solid Hf(C5H4SiMe3)(C7H7) (C5H4SiMe3 has SMILES C[Si](C)(C)c1cc[cH-]c1, C7H7 has SMILES C1=CC=C[CH-]C=C1), hypothetical P21/c molecular crystal with 4 formula units in the primitive cell, packing taken from the Zr analog by rev-vdW-DF2 (remark: this method missed its lab check on differences between like compounds; this functional's sublimation energies depend on the pseudopotentials) => static sublimation energy without vibrational contributions 118.9 kJ/mol, latent heat of sublimation at 298 K 113.3 kJ/mol, negative of the intermolecular contribution to the lattice energy (−U_inter) 122.0 kJ/mol, molecular relaxation energy (gas-phase minimum minus isolated molecule at its crystal geometry) -3.1 kJ/mol
vapor-phase conversion of Co(CH2CHCH2)(CO)3 to Co(N(CH3)2)(CO)3 by ligand exchange with SiH3N(CH3)2 (byproduct SiH3CH2CHCH2) by transition-state theory with Eckart tunneling on r2SCAN-D4//ωB97X-D3(BJ) (remark: not checked against measurements; needs a change of spin, so may be far slower) => log10 of the high-pressure-limit rate constant (cm³ molecule⁻¹ s⁻¹) for the triplet pathway at 100 °C -49.0, log10 of the high-pressure-limit rate constant (cm³ molecule⁻¹ s⁻¹) for the triplet pathway at 200 °C -41.7, log10 of the high-pressure-limit rate constant (cm³ molecule⁻¹ s⁻¹) for the triplet pathway at 300 °C -36.9, log10 of the high-pressure-limit rate constant (cm³ molecule⁻¹ s⁻¹) for the triplet pathway at 400 °C -33.5